Computed values

| compound | symmetry | case | functional | remark | result |
|---|---|---|---|---|---|
| Sc2InAl2N5 | No. 44 | - | r2SCAN | - | directionally averaged hole effective mass (harmonic mean) 0.521 m0 |
| Ga3Al4As2Sb5 | P1 | neutral Sb-on-As antisite (site 2 of 2), 28-atom cell, from the pure elements | PBEsol | - | formation enthalpy 0.45 eV |
| UCoO4 | No. 74 | Cr-on-Co substitution (CrCo), on 1 of 4 sublattice sites | PBEsol | doubtful | largest local magnetic moment (spin contribution) 2.582 μB |
| AgNCS | P21/m | - | LDA | doubtful | directionally averaged hole effective mass (harmonic mean) 0.665 m0 |
| YTlGeBr6 | P312 | - | HSE06 | - | unit cell dimension a 7.279 Å; c-axis length 7.335 Å; ρ_calc 4.171 g/cm^3; average nearest-neighbour interatomic distance 2.868 Å; minimum atomic pair distance r_min 2.801 Å |
| TiCo6Si6 | No. 191 | - | MACE-MPA-0 (machine-learned potential) | - | elastic modulus C44 89.84 GPa; Voigt-Reuss-Hill Poisson ratio ν_VRH 0.276; longitudinal acoustic velocity (polycrystalline average) 7.373 km s⁻¹; transverse sound velocity vt of the polycrystalline aggregate 4.101 km s⁻¹; elastic-constant Debye temperature TD 596.0 K |
| Hf3Ta3ZrV2 | No. 146 | - | r2SCAN | - | volume 18.9 A^3/atom |
| AgCu7 | No. 69 | - | vdW-DF2 | - | DOS near EF (about ±0.4 eV) 0.285 states/eV per atom |